Cu$_{2}$HgBrCl$_{2}$I (space group P1, triclinic) / r2SCAN (remark: without LO-TO splitting) / highest zone-center phonon: 239 cm-1
In$_{4}$BAs$_{4}$Sb (space group R3m, rhombohedral) / r2SCAN+D4 / density of states within about 0.2 eV of the Fermi level: 0.067 states/eV per atom
Cu$_{5}$Si (space group P-62m, hexagonal), -3% uniaxial deformation along [11-20], cell otherwise fixed / PET-MAD-S 1.6 (machine-learned potential) / lowest optical phonon at the zone centre (negative if imaginary): 131.2 cm⁻¹
RbY$_{2}$TlS$_{4}$ (space group P-6m2, hexagonal) / SCAN+rVV10 (remark: doubtful) / electron effective mass: 0.83 m_e
Cu$_{8}$Ga (space group I4/mmm, tetragonal) / r2SCAN / density of states within about 0.2 eV of the Fermi level: 0.292 states/eV per atom
KBe$_{2}$BO$_{3}$F$_{2}$ (space group R32, rhombohedral) / r2SCAN / lattice constant a: 4.425 Å / lattice constant c: 18.53 Å / density: 2.439 g/cm³ / mean distance to the nearest neighbour: 1.589 Å / shortest distance from F to its first shell of neighbours: 1.521 Å / longest distance from F to its first shell of neighbours: 1.521 Å [experimental value: a = 4.427, c = 18.744 Å, density = 2.4 g/cm³ (single crystal)]
NiLuZn (space group P-62m) / r2SCAN / bulk modulus: 104 GPa
Mg$_{2}$Rh$_{4}$GaSi (space group P4/mmm, tetragonal) / PBEsol / resistivity at 300 K: 4.1 μΩ cm